LaY2Sc3O9 in Cm / WC (remark: doubtful: it includes the strain energy of another functional's geometry) / E_f -3.52 eV atom⁻¹
HfZrTi2N4 in P4/mmm / PBEsol+DMFT / maximum long-time d-shell magnetic moment in the paramagnetic phase 0.155 μ_B / largest unscreened (instantaneous) d-shell local moment 1.457 μ_B
SrCaSi4 in I-4m2 / MACE-MPA-0 (machine-learned potential) / E_f -0.36 eV atom⁻¹
Ba2Ag3PdZn4 in C222 / SevenNet-0 (machine-learned potential) (remark: doubtful: it relaxed to a cell whose proportions differ from the given one's by over 8%) / maximum zone-centre vibrational frequency of the computational cell 143.2 cm⁻¹
Rb2KRhCl6 in P-3m1 / rev-vdW-DF2 (remark: without LO-TO splitting) / highest phonon wavenumber at q = 0 (without LO–TO splitting) 310 cm⁻¹
NaBa4CuC2O10 in I-42m, neutral C vacancy, 36-atom cell, from the pure elements / GGA-PBEsol / formation energy E_f 6.55 eV
MgY2HfO6 in P2_1/c / r²SCAN / harmonic mean of the directional hole effective masses 1.211 m_0
Y3Zn2Al3 in Cmcm, Y_i^×, 48-atom supercell, referenced to the pure elements / GGA-PBEsol / formation energy E_f 1.68 eV
La3Al3Ga2SnO14 in P321 / EV93 / calculated band gap 4.42 eV
CoSeS in P3m1, two-dimensional crystal, 1-layer-thick film / DFT-LDA / calculated band gap 0.00 eV
La8Ge5Sn in I-4 / r²SCAN / near-Fermi-level density of states (DOS, window half-width ≈ 0.4 eV) 0.410 states/eV per atom
(11-20) Ni2SnSb surface in P-6m2, 9.8 Å thick / HSE / near-Fermi-level density of states (DOS, window half-width ≈ 0.2 eV) 0.454 states/eV per atom
Hf3TiO8 in Pm / evGW@r2SCAN / calculated largest eigenvalue gap in the neighborhood of the Fermi level 4.532 eV / calculated occupied-unoccupied gap 4.532 eV
MnNiZn6 in P4/mmm, Va_Zn^× (site 1 of 2), 32-atom supercell, referenced to the pure elements / SevenNet-0 (machine-learned potential) / formation energy E_f 0.63 eV
(100) YMnFeGe2 surface in I-4m2, 5.8 Å thick / HSE / net spin moment 1.19 μB/atom
V6MoAl in Amm2, Si substituting for Al, 1 in 4 / HSE / near-Fermi-level density of states (DOS, window half-width ≈ 0.4 eV) 0.752 states/eV per atom
CaAsP2 in P-1, Va_P^× (3-fold site), 32-atom supercell, referenced to the pure elements / r2SCAN-L (remark: doubtful: it includes the strain energy of another functional's geometry) / formation energy E_f 1.80 eV
(010) Ge3O4 surface in Pbam, 20.9 Å thick / r²SCAN / electron affinity 3.85 eV
Ba2ZrTiO6 in Fm-3m, Nb_Zr, sublattice concentration 1/4 / GGA-PBEsol / cell parameter a 8.120 Å / mean dopant–neighbour distance over the 6 closest atoms 2.015 Å / relative variation of the volume per atom -0.816 %
Hg2Zn3S4Se in Cm, Cl_S (site 3 of 4), sublattice concentration 1/20 / HSE / calculated largest eigenvalue gap in the neighborhood of the Fermi level 1.592 eV / calculated occupied-unoccupied gap 0.000 eV
Pt7Pd in Fm-3m, Ag_Pt (next to 12 Pt), sublattice concentration 1/28 / HSE / near-Fermi-level density of states (DOS, window half-width ≈ 0.4 eV) 1.169 states/eV per atom
Ni5Al3 in Cmmm / r2SCAN+rVV10 / near-Fermi-level density of states (DOS, window half-width ≈ 0.4 eV) 0.436 states/eV per atom
HfTa4VC4 in P2/m, B_C (next to 2 Hf, 3 Ta and 1 V), sublattice concentration 1/16 / HSE / near-Fermi-level density of states (DOS, window half-width ≈ 0.4 eV) 0.235 states/eV per atom
InSnSb2 in R-3m, Mg_In, sublattice concentration 1/7 / GGA-PBEsol / near-Fermi-level density of states (DOS, window half-width ≈ 0.4 eV) 0.525 states/eV per atom